r²SCAN+rVV10 predicts that a shorted capacitor of polar (Pca21) Hf0.5Zr0.5O2 (001) between Mo(110) electrodes (8 cation planes thick, ordered alloy, bcc Mo strained to fit the film, abrupt single-domain model, polarization counted from cubic fluorite, with Nb in place of the metal of the electrode's first plane at its top interface, at the bottom electrode) (remark: this method missed its lab check; includes any change in the interface's bonding) has a change in electron Schottky barrier height on polarization reversal (P away from minus toward the electrode) of -0.07 eV and an effective charge-screening length l_eff of -0.006 Å.